First-principles data

Compound; System; Functional; Remark; Result
clean Mo(110); "band of the symmetric C-H stretch of CH2 bonded to C and Ru (mixed with the antisymmetric C-H stretch of CH3 bonded to C; 2 modes per cell) at the reacting site after the step Ru(dmbd)(CO)3 → Ru(dmbd)(CO)2* + CO* (dmbd = 2,3-dimethylbutadiene), 1.1 nm² supercell"; rev-vdW-DF2; the product may have lower forms; mean length of the stretching bonds 1.094 Å
bare Ru(0001); "band of the antisymmetric W-F stretch of F bonded to Ru and W (the lower in wavenumber of 2 such; one mode per cell) at the reacting site before the step WF5* → WF4* + F* (earlier: WF6 dissociates at its bond to F), 1.0 nm² cell"; PBEsol; -; mean length of the stretching bonds 2.019 Å
clean Pt(111); "band of the Pt-O stretch of O bonded to Mo and Pt (mixed with the skeletal bend at Mo bonded to Cl, two O and three Pt; one mode per cell) at the reacting site after the step MoO2Cl2 → MoO2Cl* + Cl*, 1.1 nm² supercell"; r2SCAN+rVV10; the product may have lower forms; "mean length of the stretching bonds 2.126 Å; Cartesian force constant between the bond's two atoms (along the bond) 4.4 eV/Å²; share of the named motion in the band 75 %"
bare (0001) surface of hexagonal La2O3; "band of the La-O stretch of O bonded to La and Mo (mixed with the antisymmetric La-O stretch of O bonded to three La and Mo; the lower in wavenumber of 2 such; 2 modes per cell) at the reacting site after the step MoO2Cl2 → MoO2Cl* + Cl*, 1.2 nm² supercell"; rev-vdW-DF2; the product may have lower forms; mean length of the stretching bonds 2.435 Å
Si0.5Ge0.5(100), with OH on each dimer's Si and H on its Ge, on alternate sides of the row; band of the O-H stretch of hydrogen-bonded OH bonded to Si (2 modes per cell) at the reacting site after the step O-H* + MoO2Cl2 → O-MoO2Cl* + HCl, 1.2 nm² supercell; r2SCAN+rVV10; "one random arrangement of the alloy; the product may have lower forms"; "mean length of the stretching bonds 0.968 Å; Cartesian force constant between the bond's two atoms (along the bond) 47.1 eV/Å²; hydrogen-bond length from H to O 2.12 Å"
α-cristobalite SiO2(101) slab bearing 4.9 single silanols (≡Si-OH) per square nanometer of surface; band of the antisymmetric C-H stretch of CH3 bonded to In (4 modes per cell) at the reacting site after the step Hf-O-H* + InMe3 → Hf-O-InMe2* + CH4 (earlier: HfCl4 binds at O-H and loses Cl as HCl, then H2O replaces the grafted group's Cl with OH, releasing HCl (three times)), 1.6 nm² supercell; PBEsol; the product may have lower forms; mean length of the stretching bonds 1.101 Å
clean Rh(111); "band of the symmetric C-H stretch of CH2 bonded to C and Rh (mixed with the antisymmetric C-H stretch of CH3 bonded to C; symmetric C-H stretch of CH3 bonded to C; one mode per cell) at the reacting site after the step ZnEt2 → ZnEt* + Et*, 1.0 nm² supercell"; rev-vdW-DF2; the product may have lower forms; mean length of the stretching bonds 1.104 Å
(0001) surface of β-Si3N4 bearing 6.0 OH and 6.0 NH per square nanometer; band of the O-H stretch of hydrogen-bonded OH bonded to Si (one mode per cell) at the reacting site after the step O-H* + HfCl4 → O-HfCl3* + HCl, 1.5 nm² supercell; rev-vdW-DF2; the product may have lower forms; mean length of the stretching bonds 0.981 Å
clean Cu(111); "band of the N-C stretch of C bonded to two C and N (mixed with the C-C stretch of CH bonded to two C; one mode per cell) at the reacting site after the step aniline → NHPh* + H* (aniline dissociates at a bond to H), 0.9 nm² supercell"; r2SCAN+rVV10; the product may have lower forms; "mean length of the stretching bonds 1.404 Å; Cartesian force constant between the bond's two atoms (along the bond) 23.3 eV/Å²; share of the named motion in the band 51 %"
H/Si(110) (H-capped everywhere but the reacting site); band of the antisymmetric Sn-Cl stretch of Cl bonded to Sn (2 modes per cell) at the reacting site after the step SnCl4(g) → SnCl3* + Cl* (at two bonded surface atoms (bare Si and bare Si)), 1.3 nm² supercell; PBEsol; the product may have lower forms; mean length of the stretching bonds 2.343 Å
bare (10-10) facet of AlN; "band of the C-H stretch of CH3 bonded to N (the 6th highest in wavenumber of 6 such; one mode per cell) at the reacting site after the step Hf(NMe2)4 → Hf(NMe2)3* + NMe2*, 0.9 nm² supercell"; r2SCAN+rVV10; the product may have lower forms; "mean length of the stretching bonds 1.139 Å; Cartesian force constant between the bond's two atoms (along the bond) 17.9 eV/Å²"
amorphous InGaZnO4 slab bearing 6.9 OH per square nanometer of surface; "band of the Hf-O stretch of O bonded to Hf and two Zn (mixed with the symmetric Zn-O stretch of O bonded to Hf and two Zn; one mode per cell) at the reacting site before the step O-HfCl3* + H2O → O-HfCl2(OH)* + HCl (earlier: HfCl4 binds at O-H and loses Cl as HCl), 1.2 nm² supercell"; rev-vdW-DF2; "one small patch, and a learned potential made the glass; other bonds also changed, which the equation doesn't show"; mean length of the stretching bonds 1.938 Å
bare α-Al2O3(0001) slab; "band of the Al-N stretch of N bonded to Al and two C (mixed with the motion of the slab's own bonds; symmetric N-C stretch of CH3 bonded to N; one mode per cell) at the reacting site after the step SiMe2(NMe2)2 → SiMe2(NMe2)* + NMe2*, 1.4 nm² supercell"; r2SCAN+rVV10; "other bonds also changed, which the equation doesn't show; the product may have lower forms"; "mean length of the stretching bonds 1.820 Å; Cartesian force constant between the bond's two atoms (along the bond) 15.9 eV/Å²"
(001) facet of monoclinic ZrO2 hydroxylated to 7.5 bridging OH sites per nm²; "band of the O-H stretch of hydrogen-bonded OH bonded to two Zr (the higher in wavenumber of 2 such; 2 modes per cell) at the reacting site after the step O-H* + SiMe3(NMe2) → O-SiMe3* + HNMe2, 1.1 nm² supercell"; r2SCAN+rVV10; the product may have lower forms; "mean length of the stretching bonds 0.981 Å; Cartesian force constant between the bond's two atoms (along the bond) 40.6 eV/Å²; hydrogen-bond length from H to O 1.94 Å"
hydroxylated (-111) face of monoclinic-phase HfO2 with singly coordinated OH at 2.3 nm⁻² and bridging OH at 2.3 nm⁻²; band of the O-H stretch of hydrogen-bonded OH bonded to two Hf (2 modes per cell) at the reacting site before the step O-H* + MoOCl4 → O-MoOCl3* + HCl, 1.3 nm² supercell; rev-vdW-DF2; other bonds also changed, which the equation doesn't show; mean length of the stretching bonds 1.012 Å
clean Ir(111); "band of the symmetric Ir-C stretch of C bonded to three Ir and O (mixed with the skeletal bend at Ir bonded to C and 9 Ir; skeletal bend at Ir bonded to C, Co and 9 Ir; one mode per cell) at the reacting site after the step CoCp(CO)2 → Co(C5H5)(CO)* + CO*, 1.0 nm² supercell"; PBEsol; the product may have lower forms; mean length of the stretching bonds 2.100 Å
bare InP(110); "band of the Mo-P stretch of P bonded to three In and Mo (mixed with the motion of the slab's own bonds; one mode per cell) at the reacting site after the step MoO2Cl2 → MoO2Cl* + Cl*, 1.5 nm² cell"; PBEsol; the product may have lower forms; mean length of the stretching bonds 2.349 Å